Calculated properties

Task: estimate the r2SCAN+rVV10 result for a self-trapped hole polaron in Zn3BeTe4 (No. 121) (remark: no self-trapped carrier was found).
Answer: stabilisation energy of the self-trapped state 0.00 eV

Task: estimate the r2SCAN+rVV10 result for NbS2Br2 (No. 2).
Answer: energy cost of exfoliation per unit area (ΔE_exf) 14.4 meV/Å^2, E_exf 54 meV atom⁻¹, monolayer ionization potential 5.89 eV and monolayer electron affinity 4.02 eV

Task: estimate the r2SCAN with HSE06 band edges result for V_Ag in Ag3BO3 (No. 167) (chemical potentials set by the host's decomposition products) (remark: further charges may be stable).
Answer: defect formation energy E^f for a mid-gap Fermi level 0.89 eV

Task: estimate the HSE result for the (110) surface of MgCd3Se4 (P-43m) (ending in MgCdSe2 over Cd2Se2, from the bulk band edges).
Answer: ionization energy 6.4 eV